| Crystal | Case | Method | Remark | Result |
|---|---|---|---|---|
| bare W(110) slab | reaction [C2H6N]* + HfI4 → I* + [C2H6N]HfI3 at a full inhibitor layer of bis(dimethylamino)dimethylsilane (bound by SiMe2(NMe2)2 → SiC4H12N* + C2H6N*; 1.3 per nm²), 1.48 nm² slab cell, gas phase at 10 Pa | transition-state theory on optB88-vdW//r2SCAN+rVV10 | not checked against measurements; an unconfirmed saddle; with estimated vibrations | common logarithm of the net per-site reaction rate in s⁻¹ at 250 °C, competition from other reactions ignored -3.7; common logarithm of the net per-site reaction rate in s⁻¹ at 350 °C, competition from other reactions ignored -3.4 |
| amorphous HfO2 surface bearing 6.7 OH groups per nm² | reaction [C2H2N3]* + HfCl4 → Cl* + [C2H2N3]HfCl3* at a full inhibitor layer of 1,2,4-triazole (bound by triazole + OH* → C2H2N3* + H2O; 4.2 per nm²), 1.19 nm² slab cell, gas phase at 10 Pa | transition-state theory on ωB97M-V//r2SCAN+rVV10 | not checked against measurements; from a constrained structure, not a true saddle; one patch of a glass that a learned potential made; the product can fall back, so it assumes a further step that takes 1 s; with estimated vibrations | common logarithm of the net per-site reaction rate in s⁻¹ at 150 °C, competition from other reactions ignored -0.2; common logarithm of the net per-site reaction rate in s⁻¹ at 250 °C, competition from other reactions ignored -0.1; common logarithm of the net per-site reaction rate in s⁻¹ at 350 °C, competition from other reactions ignored -1.8 |
| bare TiN(100) surface | reaction [C4H9S]* + ZnEt2 → Et* + [C4H9S]ZnEt (ZnEt2 = diethylzinc) at a full inhibitor layer of butanethiol (bound by BuSH → C4H9S* + ½ H2; 5.6 per nm²), 1.78 nm² slab cell, gas phase at 10 Pa | transition-state theory on r2SCAN+rVV10 | not checked against measurements; in the adsorbed product the ligand only bridges to the surface; other bonds change too; the reference layer relaxed to a lower form; with estimated vibrations | EA (Arrhenius) for volatile product desorption at 250 °C 0.96 eV; log10 A (s⁻¹) for desorption of the gaseous product at 250 °C 17.5; log10 of the first-order rate constant for desorption of the gaseous product in s⁻¹ at 250 °C 8.3 |
| bare Ru(0001) slab | bis(cyclopentadienyl)nickel adsorbed on a full inhibitor layer of (dimethylamino)trimethylsilane (bound by SiMe3(NMe2) → SiC5H14N* + ½ H2; 1.9 per nm²), less one molecule per cell,, 1.57 nm² supercell | transition-state theory on rev-vdW-DF2//r2SCAN+rVV10 | not checked against measurements; with estimated vibrations | Arrhenius activation energy for molecular desorption (250 °C) 3.70 eV; log10 of the molecular desorption rate constant in s⁻¹ at 150 °C -24.6; log10 of the molecular desorption rate constant in s⁻¹ at 250 °C -16.1; log10 of the molecular desorption rate constant in s⁻¹ at 350 °C -10.4 |
| amorphous Ta2O5 with 4.7 OH per nm², carrying the product of Ru(PhEt)(Et-chd) → RuC8H12* + C8H10* (and then C8H10 leaves to the gas) | reaction Ru(Et-chd)* + H2 → Ru(H2)* + Et-chd (with the co-reactant's H-H bond parted), 1.27 nm² supercell | ωB97M-V//r2SCAN+rVV10 | not checked against measurements; its electronic state is in doubt; one patch of a glass that a learned potential made; the precursor's own reaction is doubtful; the slab has a lower form | reaction energy from the separated reactants to the separated products 0.90 eV |
| 2×1 reconstruction of Si(100) with one OH and one H coadsorbed on each dimer and OH at the same end of every dimer in a row | reaction Ru(tmm)(CO)3 → Ru(tmm)(CO)2* + CO (Ru(tmm)(CO)3 = tricarbonyl(trimethylenemethane)ruthenium) at a full inhibitor layer of (dimethylamino)trimethylsilane (bound by SiMe3(NMe2) + H* → SiC3H9* + C2H7N; 3.4 per nm²), 1.18 nm² slab cell, gas phase at 10 Pa | transition-state theory on rev-vdW-DF2//r2SCAN+rVV10 | not checked against measurements; a surface atom is drawn up, over an unknown barrier; from a constrained structure, not a true saddle; its electronic state is in doubt; other bonds change too; with estimated vibrations | Ea(from adsorbed state, 250 °C) in the Arrhenius rate law 5.22 eV; decadic logarithm of the rate coefficient in s⁻¹ for reaction out of the adsorbed state at 250 °C -37.1; decadic logarithm of the reaction probability per incident molecule at 250 °C -52.4 |
| wurtzite CoO(0001) with 5.7 bridging OH per nm² (a model of cobalt's native oxide) | reaction C4H9S* + H2O → BuSH + OH* at a full inhibitor layer of butanethiol (bound by BuSH + OH* → C4H9S* + H2O; 5.7 per nm²), 1.40 nm² cell | r2SCAN+rVV10 | this method missed its lab check on layers' densities and losses; includes a rearrangement of the surface | reaction barrier from the adsorbed state 0.33 eV |
| rutile SnO2(110) with 4.7 nm⁻² terminal OH and 4.7 nm⁻² bridging OH | reaction O-H* + HfCp(NMe2)3 → O-Hf(NMe2)3* + CpH (with further changes of bonds; HfCp(NMe2)3 = (cyclopentadienyl)tris(dimethylamido)hafnium), 1.29 nm² supercell | rev-vdW-DF2//r2SCAN+rVV10 | not checked against measurements; other bonds change too; sensitive to the slab's thickness | reaction energy from the separated reactants to the separated products -1.38 eV |
| methylated amorphous SiO2 (a model of SiOCH), with 2.8 Si-CH3 and 1.4 OH per nm² | reaction Ru(tmm)(CO)3 → Ru(tmm)(CO)2* + CO (Ru(tmm)(CO)3 = tricarbonyl(trimethylenemethane)ruthenium) at a full inhibitor layer of (tert-butyl)(dimethylamino)dimethylsilane (bound by SiMe2(tBu)(NMe2) + H* → SiC6H15* + C2H7N; 0.7 per nm²), 1.45 nm² cell, gas at 10 Pa | transition-state theory on optB88-vdW//r2SCAN+rVV10 | not checked against measurements; a spectator ligand has slipped on or left its metal; from a constrained structure, not a true saddle; one patch of a glass that a learned potential made; the constraint may raise the top; the slab may have a lower form; the true top may be higher; with estimated vibrations | common logarithm of the net per-site reaction rate in s⁻¹ at 150 °C, competition from other reactions ignored -18.7; common logarithm of the net per-site reaction rate in s⁻¹ at 250 °C, competition from other reactions ignored -15.2; common logarithm of the net per-site reaction rate in s⁻¹ at 350 °C, competition from other reactions ignored -12.9 |
| 4H-SiC(0001) with 1 ML of H (one atop each surface Si) | reaction Si-H* + Ru(tmm)(CO)3 → Si-Ru(CO)3(tmm·H)* (Ru(tmm)(CO)3 = tricarbonyl(trimethylenemethane)ruthenium), 0.98 nm² slab cell, gas phase at 10 Pa | transition-state theory on ωB97M-V//r2SCAN+rVV10 | r2SCAN+rVV10 missed its lab check on sticking probabilities; on the hexagonally stacked one of this polytype's two terraces; the product can fall back, so it assumes a further step that takes 1 s; with estimated vibrations | common logarithm of the net per-site reaction rate in s⁻¹ at 150 °C, competition from other reactions ignored -20.6; common logarithm of the net per-site reaction rate in s⁻¹ at 250 °C, competition from other reactions ignored -16.7; common logarithm of the net per-site reaction rate in s⁻¹ at 350 °C, competition from other reactions ignored -14.1; common logarithm of the net per-site reaction rate in s⁻¹ at 450 °C, competition from other reactions ignored -12.4 |
| bare Cu(111) slab | reaction [C6H6N]* + Ru(acac)2(CO)2 → acac* + [C6H6N]Ru(acac)(CO)2 (Ru(acac)2(CO)2 = bis(acetylacetonato)dicarbonylruthenium) at a full inhibitor layer of aniline (bound by aniline → C6H6N* + ½ H2; 5.4 per nm²), 1.48 nm² slab cell, gas phase at 10 Pa | transition-state theory on optB88-vdW//r2SCAN+rVV10 | not checked against measurements; a surface atom is drawn up, over an unknown barrier; from a constrained structure, not a true saddle; with estimated vibrations | Ea(from adsorbed state, 250 °C) in the Arrhenius rate law 2.67 eV; decadic logarithm of the rate coefficient in s⁻¹ for reaction out of the adsorbed state at 250 °C -12.9; decadic logarithm of the reaction probability per incident molecule at 250 °C -25.9 |
| amorphous Al2O3 with 7.2 OH per nm², carrying the product of O-H* + RuCpEt(CO)2 → O-RuEt(CO)2* + CpH | reaction RuEt(CO)2* + H2 → RuH(CO)2* + C2H6, 1.11 nm² slab cell, gas phase at 10 Pa | transition-state theory on ωB97M-V//r2SCAN+rVV10 | not checked against measurements; a higher saddle may lie on the way; one patch of a glass that a learned potential made; the precursor's own reaction is doubtful; the slab has a lower form | Ea(from adsorbed state, 250 °C) in the Arrhenius rate law 0.43 eV; decadic logarithm of the rate coefficient in s⁻¹ for reaction out of the adsorbed state at 250 °C 5.7; decadic logarithm of the reverse reaction rate constant, k in s⁻¹, at 250 °C 2.4; decadic logarithm of the reaction probability per incident molecule at 250 °C -7.0 |